First-principles data

Q: What does HSE06 give for SnOsVLi in F-43m?
A: The ΔE_f is -0.31 eV/atom.

Task: estimate the LDA result for TlBaO3 in Pm-3m.
Answer: ΔE_f -1.69 eV/atom

Task: estimate the MACE-MPA-0 (machine-learned potential) result for Pt6NiCo in I4/mmm.
Answer: ΔE_f -0.06 eV/atom

Q: What does r²SCAN+D3(BJ) give for Ga2K2S3Se in R3m?
A: The ΔE_f is -0.71 eV/atom.

Q: What does vdW-DF3-opt1 give for C6H10ClNPbS2 in P-1 (remark: doubtful: it includes the strain energy of another functional's geometry)?
A: The ΔE_f is -0.24 eV/atom.

Q: What does SevenNet-l3i5 (machine-learned potential) give for Ba2SrNb3O9 in Cmmm?
A: The ΔE_f is -2.76 eV/atom.

Task: estimate the LDA result for zinc-blende CaAs.
Answer: ΔE_f -0.22 eV/atom

Task: estimate the r²SCAN result for RhRu3Y2B4C2 in C222.
Answer: ΔE_f -0.46 eV/atom

Q: What does MACE-MPA-0 (machine-learned potential) give for Ni2Te in Cmcm (remark: doubtful: it includes the strain energy of another functional's geometry)?
A: The ΔE_f is -0.13 eV/atom.

Q: What does SevenNet-l3i5 (machine-learned potential) give for Al4SnNi7 in P-3m1?
A: The ΔE_f is -0.43 eV/atom.

Task: estimate the rVV10 result for C8H9N3O2Se2 in P-1.
Answer: ΔE_f -0.04 eV/atom

Q: What does PBEsol give for SnNiV6 in Pm-3?
A: The ΔE_f is -0.06 eV/atom.

Q: What does r²SCAN give for AgO in P21/c (remark: doubtful: two programs disagree under PBEsol)?
A: The ΔE_f is -0.20 eV/atom.
When it is measured, the formation enthalpy is -3 kcal/mol (298 K).

Q: What does N12 give for CClN in I4mm (remark: doubtful: it includes the strain energy of another functional's geometry)?
A: The ΔE_f is 0.33 eV/atom.

Task: estimate the AM05 result for Sc4Co3 in R-3m (remark: doubtful: it includes the strain energy of another functional's geometry).
Answer: ΔE_f -0.24 eV/atom

Q: What does r²SCAN give for Hf2TaNiSi4 in Pmm2?
A: The ΔE_f is -0.34 eV/atom.

Q: What does SevenNet-l3i5 (machine-learned potential) give for ScAgTe2 in I-42d?
A: The ΔE_f is -0.68 eV/atom.

Task: estimate the WC result for In3Ga2N5 in C2/m (remark: doubtful: it includes the strain energy of another functional's geometry).
Answer: ΔE_f 0.10 eV/atom

Q: What does r²SCAN give for Mg2Zn2STe3 in R3m?
A: The ΔE_f is -0.83 eV/atom.

Task: estimate the PBEsol+D3 result for Ga4TeSe3 in Cm (remark: doubtful: it includes the strain energy of another functional's geometry).
Answer: ΔE_f -0.50 eV/atom

Task: estimate the GAM result for Ni6Ir in R-3m (remark: doubtful: it includes the strain energy of another functional's geometry).
Answer: ΔE_f 0.06 eV/atom

Task: estimate the PBEsol result for Pt4Te3Se5 in Pm.
Answer: ΔE_f -0.35 eV/atom

Task: estimate the PBEsol result for Cr3WV4N4 in Amm2.
Answer: ΔE_f -0.83 eV/atom

Q: What does PET-OMat-S (machine-learned potential) give for PbSn2Cd2Te5 in I4mm?
A: The ΔE_f is -0.31 eV/atom.